DFT results

orthorhombic BaSi (barium monosilicide) [Cmcm, #63] (r²SCAN geometry, c < a < b setting) was studied in DFT (r2SCAN), where its ballistic conductance per area (across the (111) plane) equals 0.123 ×10¹⁵ S/m².
Within DFT (r2SCAN), cubic rocksalt (B1) Al0.75Sc0.25N doped with germanium on 6.25% of the cation sites, charge-balanced by vacancies on 2.08% of the cation sites (fully relaxed, single Al32Sc12Ge3N48 SQS) (remark: the same calculation in r2SCAN+rVV10 missed its lab check) is found to have an energy relative to the wurtzite phase of 223.3 meV per formula unit.
A phosphorus dopant on an antimony site (PSb) in zincblende gallium antimonide (charge state 0, 1×10²⁰ defects per cm³) was studied in r2SCAN + T-matrix and Boltzmann transport (remark: this method missed its lab check), where its lattice thermal conductivity at 300 K (with only the defect's mass change) equals 28.2 W/(m K) and its lattice thermal conductivity at 300 K (with only the defect's force-constant change) equals 31.7 W/(m K).
HfBr4 adsorbed on the clean Cu2O(111) surface (coverage 0.81 × 10¹⁴ cm⁻², molecular state) was studied in r2SCAN+rVV10 (remark: partly dissociated, with a bond stretched by over 18%; the gap nearly closes, so it's sensitive to the cell and method; the surface is metastable, as it has a lower form; a bond of the surface opens), where its net Bader charge on the adsorbate equals 0.24 e and its vacuum level shift on adsorption equals 0.93 eV.
Within DFT (r2SCAN), hydrogen in an interstitial position (H_i) in hexagonal boron nitride (at the experimental lattice parameters, charge state -1) is found to have a Bader charge of B (one atom 1.2 Å from the defect's centre) of 2.14 e, a Bader charge of N (mean over 4 atoms 2.2 Å from the defect's centre) of -2.21 e, a Bader charge of B (mean over 3 atoms 2.5 Å from the defect's centre) of 2.22 e, a Bader charge of B (mean over 6 atoms 3.0 Å from the defect's centre) of 2.21 e and a Bader charge of N (one atom 3.2 Å from the defect's centre) of -2.22 e.
atomic Zn adsorbed on Rh(111) was studied in detailed balance with unit sticking on optB88-vdW//rev-vdW-DF2 (remark: the same calculation in rev-vdW-DF2 missed its lab check on binding energies), where its log10 of the desorption rate constant in s⁻¹ (200 °C) equals -3.3, its log10 of the desorption rate constant in s⁻¹ (300 °C) equals -0.3 and its log10 of the desorption rate constant in s⁻¹ (400 °C) equals 1.8.
Within transition-state theory on optB88-vdW//r2SCAN+rVV10, MoCl5 adsorbed on a full inhibitor layer of ethanethiol (bound by EtSH → C2H5S* + ½ H2; 5.9 per nm²) on Mo(110) (clean surface) (1.54 nm² supercell) (remark: not checked against measurements; each molecule is taken to wait as the bound ion; the adsorbed precursor is ionized, so this holds only at about one per cell; with estimated vibrations) is found to have a Arrhenius activation energy of molecular desorption (400 °C) of 2.21 eV, a log10 of the rate constant of molecular desorption in s⁻¹ (250 °C) of -4.5, a log10 of the rate constant of molecular desorption in s⁻¹ (400 °C) of 0.3 and a log10 of the rate constant of molecular desorption in s⁻¹ (550 °C) of 3.3.
Within PBEsol (partly with r2SCAN force constants) + T-matrix and Boltzmann transport, a gold dopant on a magnesium site (AuMg) in periclase (magnesium oxide) (1 × 10^20 defects per cm^3, each with charge +1 and 2 unpaired electrons, no phonon scattering by free carriers) (remark: the same calculation in r2SCAN missed its lab check on dopants that give free carriers; leaves out scattering by the defect's spin or reorientation) is found to have a lattice thermal conductivity at 300 K (with only the defect's mass change) of 41.9 W/(m K).
Within r2SCAN ΔSCF, the aluminum-oxygen pair (Al_Ga–O_i) in monoclinic InGaZnO4 (IGZO) [P2/m, #10] (Ga and Zn ordered in rows, charge +2, atom: Zn with 5 O at 1.94 to 2.29 Å, 2.8 Å from the defect) (remark: such values missed their lab check, which had only other elements) is found to have a core-level Zn 2p binding-energy shift (relative to the perfect crystal) of 1.06 eV, an initial-state part of the Zn 2p shift (relative to the perfect crystal) of 1.07 eV and a final-state (screening) part of the Zn 2p shift (relative to the perfect crystal) of -0.01 eV.
Within r2SCAN+rVV10, hexagonal wurtzite GaN with a cation-site Zn fraction of 4.17% and an anion-site O fraction of 4.17% (stress-free, Ga46Zn2N46O2 SQS supercell, one configuration, monodomain) (remark: not checked against measurements) is found to have an elastic constant C11 of 354 GPa, an elastic constant C12 of 135 GPa, an elastic constant C13 of 99 GPa, an elastic constant C33 of 393 GPa and an elastic constant C44 of 93 GPa.
The reaction N-H* + Si2Cl6 → N-Si(SiCl3)Cl2* + HCl (first ligand exchange; SiCl3 = trichlorosilyl) on β-Si3N4(0001) terminated with 6.0 NH2 and 6.0 NH groups per nm² (1.50 nm² surface cell) was studied in transition-state theory on ωB97M-V//r2SCAN+rVV10 (remark: r2SCAN+rVV10 missed its lab check on barriers), where its log10 of the rate constant of crossing the barrier in s⁻¹ (from the adsorbed state, 300 °C) equals 8.3 and its log10 of the rate constant of crossing the barrier in s⁻¹ (from the adsorbed state, 400 °C) equals 9.0.
the reaction cyclo[CH(CH2CH3)CH2CH2CH2CH2CH2]* → cyclo[C(CH2CH3)CH2CH2CH2CH2CH2]* + H* on Ru(10-11) was studied in r2SCAN+rVV10//rev-vdW-DF2 (remark: the same calculation in rev-vdW-DF2 missed its lab check), where its activation barrier from the adsorbed reactant equals 0.82 eV and its energy of the transition state relative to the gas-phase reactant equals -0.38 eV.
the formation of the H2O⁺/GaCl2⁻ ion pair in electron collisions with free GaCl2(OH2) molecules was studied in PBE0-D3(BJ)//ωB97X-D3(BJ) (remark: not checked against measurements), where its thermochemical threshold energy at 0 K equals 10.00 eV.
Within r2SCAN with a full core hole, an O atom (neighbours Ga at 1.89 Å (which has 4 O), Ga at 1.91 Å (4 O), In at 2.40 Å (5 O)) in amorphous oxide of In and Ga in the atomic ratio 1:1 (lower-energy rearrangement of defect-free quenched sample 1, with a broadening of 1 eV, photon energies calibrated to the peak measured for ZnO) (remark: not checked against measurements; a learned potential made the glass) is found to have a peak cross-section of the O K-edge absorption (1st of 3 peaks) of 1.04 Mb, a peak cross-section of the O K-edge absorption (2nd of 3 peaks) of 0.81 Mb and a peak cross-section of the O K-edge absorption (3rd of 3 peaks) of 0.84 Mb.
adsorbed Si2H6 on Si-terminated tetragonal MoSi2(112) was studied in detailed balance with unit sticking on optB88-vdW//rev-vdW-DF2 (remark: the same calculation in rev-vdW-DF2 missed its lab check on binding energies), where its log10 of the desorption rate constant in s⁻¹ (200 °C) equals 10.7, its log10 of the desorption rate constant in s⁻¹ (300 °C) equals 11.3 and its log10 of the desorption rate constant in s⁻¹ (400 °C) equals 11.8.
gaseous Mo(SiH3)F5 (name: pentafluoro(silyl)molybdenum) was studied in ωB97X-D3(BJ), where its Hirshfeld charge on the Mo atom equals 0.95 e, its Hirshfeld charge on the silyl ligand equals 0.12 e, its least positive Hirshfeld charge on one F atom equals -0.22 e and its most positive Hirshfeld charge on one F atom equals -0.19 e.
Within DFT (LDA), wz-ZnS (at the equilibrium lattice parameters) (remark: not checked against measurements) is found to have a static permittivity perpendicular to c (at fixed strain) of 8.48, a static permittivity along c (at fixed strain) of 8.99, an optical permittivity perpendicular to c of 6.08 and an optical permittivity along c of 6.21.
An iron dopant on a tin site (FeSn) in cassiterite (tin dioxide) (isotropic average, defect density 1e20 cm-3, +1 charge state, 3 unpaired spins, electron-phonon scattering not included) was studied in HSE06 (partly with r2SCAN force constants) + T-matrix and Boltzmann transport (remark: the same calculation in r2SCAN missed its lab check on dopants that give free carriers; the defect's scattering is probably a little low; leaves out scattering by the defect's spin or reorientation; the change in the bonds probably reaches beyond the atoms calculated), where its lattice thermal conductivity at 200 K equals 58.3 W/(m K), its lattice thermal conductivity at 400 K equals 28.4 W/(m K) and its lattice thermal conductivity at 600 K equals 18.8 W/(m K).
a rutile cell of 8 TiO2 formula units in which 1 Al and 1 V occupy Ti sites (lowest-energy arrangement identified, zero stress, space group P1, ideal rutile cell setting with a ≤ b) was studied in PBEsol on r2SCAN+rVV10 geometries (remark: not checked against measurements), where its mean Born effective charge of Ti along a equals 5.66 e, its mean Born effective charge of Ti along b equals 5.62 e, its mean Born effective charge of Ti along c equals 6.92 e, its mean Born effective charge of V along a equals 5.34 e, its mean Born effective charge of V along b equals 6.37 e and its mean Born effective charge of V along c equals 6.12 e.
Within LAK on r2SCAN geometries, SiGe (F-43m) with In on 0.926% of the Ge sites (2.2×10²⁰ cm⁻³) (ordered alloy, periodic array of neutral dopants, at the undoped r2SCAN lattice, no spin-orbit coupling) (remark: not checked against measurements) is found to have a dopant scattering potential for holes (rms matrix element times cell volume, between states 0.38 Å⁻¹ apart and 0.14 eV from the band edge) of 170 eV Å³.
the electron-induced heterolytic cleavage Al(SiH3)Cl2 → Al(SiH3)Cl⁺ + Cl⁻ in the gas phase was studied in r2SCAN-D4//ωB97X-D3(BJ) (remark: not checked against measurements), where its thermochemical threshold energy at 0 K equals 8.29 eV.
pseudomorphic W/θ-TaN(0001) with a clean, Ta-terminated substrate was studied in DFT-PBEsol (remark: the same calculation in r2SCAN+rVV10 missed its lab check on wetting), where its energy per atom to add monolayer 1 from the unstrained bulk metal (negative if it wets) equals 0.41 eV, its energy per atom to add monolayer 2 from the unstrained bulk metal equals 0.21 eV, its energy per atom to add monolayer 3 from the unstrained bulk metal equals 0.38 eV, its change in surface energy from the first monolayer, against the bulk metal equals 0.88 J/m² and its binding energy per atom of the first monolayer against free atoms (positive if bound) equals 8.74 eV.
The reaction C6H6N* + H2O → aniline + OH* at a full inhibitor layer of aniline (bound by aniline + OH* → C6H6N* + H2O; 2.7 per nm²) on amorphous TiO2 with 4.1 OH per nm² (1.46 nm² cell, gas at 10 Pa) was studied in transition-state theory on HSE06-D3(BJ)//r2SCAN+rVV10 (remark: r2SCAN+rVV10 missed its lab check on layers' densities and losses; one patch of a glass that a learned potential made), where its Arrhenius activation energy of desorption of the gaseous product (250 °C) equals 0.84 eV and its log10 of the rate constant of desorption of the gaseous product in s⁻¹ (250 °C) equals 10.0.
Within rev-vdW-DF2, Ge-doped puckered SnS monolayer, Ge on the Sn sublattice, free-standing (remark: not checked against measurements) is found to have a formation energy when neutral (from diamond-structure Ge and α-Sn) of 0.40 eV.